Simulation summary

Task: estimate the HSE06 on r2SCAN geometries result for an O atom (bonded to 1 In, 1 Ga and 2 Zn at 1.95 to 2.25 Å) in amorphous InGaZnO4 (cooled at 270 K/ps) (defect-free, quenched sample 5) (remark: such values missed their lab check; a learned potential made the glass).
Answer: quadrupole coupling C_Q of ¹⁷O 1.98 MHz

Q: What does LAK on r2SCAN geometries give for an O atom (bonded to 3 In and 1 Zn; 3.52 Å from the defect) at an O vacancy (charge 0; the missing O was bonded to 1 In, 1 Ga and 1 Zn; nearest metals Zn at 1.7 Å, In at 1.8 Å, Ga at 2.4 Å, Zn at 2.9 Å and In at 3.2 Å) in amorphous phase of In-Ga-Zn-O with 2:1:2 cation stoichiometry (remark: such values missed their lab check; a learned potential made the glass)?
A: The quadrupole coupling C_Q of ¹⁷O is -1.89 MHz.

Q: What does HSE06 on r2SCAN geometries give for an O atom (bonded to 1 In, 2 Ga and 1 Zn; 3.22 Å from the defect) at interstitial H (charge -1; as H on metal; nearest metals Zn at 1.9 Å, In at 1.9 Å, Ga at 2.6 Å, In at 2.8 Å and Zn at 2.8 Å) in amorphous phase of In-Ga-Zn-O with 1:3:2 cation stoichiometry (remark: such values missed their lab check; a learned potential made the glass; usually not the lowest form at this charge; includes a lasting rearrangement of the glass)?
A: The quadrupole coupling C_Q of ¹⁷O is -2.01 MHz.

Q: What does r²SCAN give for an O atom (bonded to 3 In at 2.08 to 2.21 Å) in In2O3 in the amorphous state (quenched sample no. 2, free of defects) (remark: such values missed their lab check; a learned potential made the glass)?
A: The quadrupole coupling C_Q of ¹⁷O is 5.67 MHz and the field-gradient asymmetry η is 0.45.

Task: estimate the HSE06 on r2SCAN geometries result for an O atom (bonded to 1 In and 2 Zn at 1.92 to 2.05 Å) in amorphous phase of In-Ga-Zn-O with 3:1:2 cation stoichiometry (quenched sample no. 1, free of defects) (remark: such values missed their lab check; a learned potential made the glass).
Answer: quadrupole coupling C_Q of ¹⁷O 4.81 MHz

Q: What does HSE06 on r2SCAN geometries give for an O atom (bonded to 2 In, 1 Ga and 1 Zn at 1.91 to 2.30 Å) in amorphous phase of In-Ga-Zn-O with 1:1:4 cation stoichiometry (quenched sample no. 4, free of defects) (remark: such values missed their lab check; a learned potential made the glass; the sign means little, as η is near 1)?
A: The quadrupole coupling C_Q of ¹⁷O is 2.81 MHz.

Task: estimate the LAK on r2SCAN geometries result for an O atom (bonded to 4 In; 2.14 Å from the defect) at an O vacancy (charge +2; the missing O was bonded to 3 In; nearest metals In at 2.0 Å, In at 2.3 Å, In at 2.7 Å, In at 3.2 Å and In at 3.3 Å) in amorphous In-Zn oxide (In:Zn = 5:1) (remark: such values missed their lab check; a learned potential made the glass).
Answer: quadrupole coupling C_Q of ¹⁷O -3.29 MHz

Task: estimate the LAK on r2SCAN geometries result for an O atom (bonded to 2 Ga and 2 Zn; 3.06 Å from the defect) at interstitial H (charge -1; as a hydroxyl; nearest metals Zn at 2.3 Å, Zn at 2.4 Å, Ga at 2.7 Å, Zn at 2.7 Å and Ga at 2.7 Å) in amorphous phase of In-Ga-Zn-O with 2:2:1 cation stoichiometry (remark: such values missed their lab check; a learned potential made the glass; the structure isn't a minimum in HSE06; metals trap two of the electrons, and in HSE06 such forms are almost never as stable as charge +1).
Answer: quadrupole coupling C_Q of ¹⁷O -3.09 MHz

Q: What does r²SCAN give for an O atom (bonded to 2 In and 2 Ga; 2.71 Å from the defect) at an O vacancy holding one H (charge -1; as H on metal; the missing O was bonded to 1 In and 2 Ga; nearest metals Ga at 1.9 Å, Ga at 2.0 Å, In at 2.2 Å, In at 3.1 Å and Ga at 3.2 Å) in amorphous In-Ga mixed oxide with a molar In-to-Ga ratio of 1:1 (remark: such values missed their lab check; a learned potential made the glass; it may ionize in a larger cell; metals trap two of the electrons, and in HSE06 such forms are almost never as stable as charge +1)?
A: The quadrupole coupling C_Q of ¹⁷O is -1.72 MHz and the field-gradient asymmetry η is 0.79.

Task: estimate the HSE06 on r2SCAN geometries result for an O atom (bonded to 3 In; 2.56 Å from the defect) at an O vacancy holding two H (charge +2; as one H on metal and a hydroxyl; the missing O was bonded to 4 In; nearest metals In at 2.1 Å, In at 2.2 Å, In at 2.3 Å, In at 2.6 Å and In at 3.6 Å) in amorphous In-Ga oxide (In:Ga = 2:1) (remark: such values missed their lab check; a learned potential made the glass).
Answer: quadrupole coupling C_Q of ¹⁷O 5.84 MHz

Task: estimate the LAK on r2SCAN geometries result for an O atom (bonded to 3 In; to 4 In without the defect; 3.30 Å from the defect) at an O vacancy (charge 0; the missing O was bonded to 2 In and 1 Ga; nearest metals Ga at 1.6 Å, In at 2.2 Å, In at 2.6 Å, Ga at 3.0 Å and In at 3.6 Å) in amorphous In-Ga mixed oxide with a molar In-to-Ga ratio of 3:1 (remark: such values missed their lab check; a learned potential made the glass).
Answer: quadrupole coupling C_Q of ¹⁷O 3.03 MHz

Q: What does LAK on r2SCAN geometries give for an O atom (bonded to 3 Ga at 1.82 to 1.90 Å) in amorphous Ga-Zn oxide (Ga:Zn = 1:1) (defect-free, quenched sample 2) (remark: such values missed their lab check; a learned potential made the glass)?
A: The quadrupole coupling C_Q of ¹⁷O is 5.61 MHz.

Task: estimate the r²SCAN result for an O atom (bonded to 1 In and 2 Ga; 3.34 Å from the defect) at an O vacancy holding one H (charge +1; as H on metal; the missing O was bonded to 3 Ga; nearest metals Ga at 1.7 Å, Ga at 2.7 Å, Zn at 3.2 Å, Ga at 3.3 Å and Zn at 3.5 Å) in amorphous phase of In-Ga-Zn-O with 1:2:1 cation stoichiometry (remark: such values missed their lab check; a learned potential made the glass).
Answer: quadrupole coupling C_Q of ¹⁷O 4.72 MHz and field-gradient asymmetry η 0.17

Task: estimate the HSE06 on r2SCAN geometries result for an O atom (bonded to 3 In and 1 Ga; 2.74 Å from the defect) at an O vacancy holding two H (charge 0; as two H on metals; the missing O was bonded to 4 In; nearest metals In at 1.9 Å, In at 2.4 Å, In at 2.6 Å, In at 3.5 Å and In at 3.6 Å) in amorphous In-Ga-Zn oxide (In:Ga:Zn = 2:1:1) (remark: such values missed their lab check; a learned potential made the glass; includes a lasting rearrangement of the glass; the sign means little, as η is near 1).
Answer: quadrupole coupling C_Q of ¹⁷O 2.55 MHz

Q: What does HSE06 on r2SCAN geometries give for an O atom (bonded to 4 Zn; 3.52 Å from the defect) at interstitial H (charge -1; as a hydroxyl; nearest metals Zn at 2.4 Å, Zn at 2.4 Å, In at 2.5 Å, In at 2.6 Å and Zn at 3.4 Å) in amorphous In-Zn oxide (In:Zn = 1:3) (remark: such values missed their lab check; a learned potential made the glass; it may ionize in a larger cell; metals trap two of the electrons, and in HSE06 such forms are almost never as stable as charge +1)?
A: The quadrupole coupling C_Q of ¹⁷O is 2.64 MHz.

Task: estimate the HSE06 on r2SCAN geometries result for an O atom (bonded to 4 In; 2.54 Å from the defect) at an O vacancy holding two H (charge +2; as one H on metal and a hydroxyl; the missing O was bonded to 3 In and 1 Zn; nearest metals Zn at 1.9 Å, In at 2.2 Å, In at 2.2 Å, In at 2.7 Å and Zn at 3.3 Å) in amorphous In-Zn mixed oxide with a molar In-to-Zn ratio of 1:1 (remark: such values missed their lab check; a learned potential made the glass; the structure isn't a minimum in HSE06).
Answer: quadrupole coupling C_Q of ¹⁷O 2.48 MHz

Task: estimate the LAK on r2SCAN geometries result for an O atom (bonded to 2 In and 2 Zn; 2.93 Å from the defect) at an O vacancy (charge 0; the missing O was bonded to 3 In and 1 Zn; nearest metals Zn at 1.8 Å, In at 2.1 Å, In at 2.6 Å, In at 2.7 Å and Ga at 3.1 Å) in amorphous phase of In-Ga-Zn-O with 4:2:3 cation stoichiometry (remark: such values missed their lab check; a learned potential made the glass; the sign means little, as η is near 1).
Answer: quadrupole coupling C_Q of ¹⁷O -1.30 MHz

Task: estimate the LAK on r2SCAN geometries result for an O atom (bonded to 2 Ga and 1 Zn at 1.85 to 2.00 Å) in amorphous phase of In-Ga-Zn-O with 1:4:1 cation stoichiometry (quenched sample no. 2, free of defects) (remark: such values missed their lab check; a learned potential made the glass).
Answer: quadrupole coupling C_Q of ¹⁷O 3.52 MHz

Q: What does LAK on r2SCAN geometries give for an O atom (bonded to 3 In and 1 Ga at 1.87 to 2.41 Å) in amorphous In-Ga-Zn oxide (In:Ga:Zn = 4:1:1) (defect-free, quenched sample 3) (remark: such values missed their lab check; a learned potential made the glass)?
A: The quadrupole coupling C_Q of ¹⁷O is 3.36 MHz.

Task: estimate the HSE06 on r2SCAN geometries result for an O atom (bonded to 1 In, 2 Ga and 1 Zn at 1.88 to 2.11 Å) in amorphous phase of In-Ga-Zn-O with 1:1:2 cation stoichiometry (quenched sample no. 4, free of defects) (remark: such values missed their lab check; a learned potential made the glass).
Answer: quadrupole coupling C_Q of ¹⁷O 3.37 MHz

Task: estimate the r²SCAN result for an O atom (bonded to 3 Ga at 1.90 to 1.97 Å) in amorphous In-Ga mixed oxide with a molar In-to-Ga ratio of 1:5 (quenched sample no. 1, free of defects) (remark: such values missed their lab check; a learned potential made the glass).
Answer: quadrupole coupling C_Q of ¹⁷O 5.99 MHz and field-gradient asymmetry η 0.27

Q: What does LAK on r2SCAN geometries give for an O atom (bonded to 3 Ga; 3.84 Å from the defect) at interstitial H (charge -1; as a hydroxyl; nearest metals Ga at 2.4 Å, Ga at 2.7 Å, Ga at 3.6 Å, Ga at 3.7 Å and Ga at 3.7 Å) in Ga2O3 in the amorphous state (remark: such values missed their lab check; a learned potential made the glass; metals trap two of the electrons, and in HSE06 such forms are almost never as stable as charge +1)?
A: The quadrupole coupling C_Q of ¹⁷O is 4.97 MHz.